According to SevenNet-0 (machine-learned potential), tetragonal Ca2 Pt4 Si3 Ta1 (space group P-4m2) has a modulus of rigidity (Hill average) of 28.29 GPa, a Hill-averaged Young's modulus of 79.86 GPa, a second-order elastic constant C11 of 177.0 GPa, a second-order elastic constant C12 of 122.7 GPa, a second-order elastic constant C13 of 138.8 GPa and a second-order elastic constant C33 of 212.0 GPa.

At the PET-OMAD-S (machine-learned potential) level, monoclinic Ga1 La1 N8 Sc6 (space group C2/m) shows a modulus of rigidity (Hill average) of 106.0 GPa, a Hill-averaged Young's modulus of 266.1 GPa, a Poisson's ratio νH in the Hill approximation of 0.255, an aggregate compressional wave velocity VP of 7.906 km/s, a polycrystalline transverse sound velocity of 4.536 km/s and an elastic Debye temperature θD of 657.2 K.